Within HSE06, interstitial Pt (Pt_i) in alpha-Al2O3 (R-3c) (charge +1, spin 1/2, about C1 symmetry, nucleus: Al with 4 O at 1.75 to 1.95 Å and 1 Pt at 2.19 Å, 2.19 Å from the atom with the most spin) is found to have a ²⁷Al CQ of -13.1 MHz, an asymmetry parameter η of 0.43, a Voronoi atomic spin population ρ of -0.016 electrons, a spin-up minus spin-down s occupation in the atom's PAW sphere of -0.004 electrons, an integrated p spin density inside the atomic PAW sphere of -0.005 electrons and a d-orbital spin population in the atom's PAW sphere of -0.002 electrons.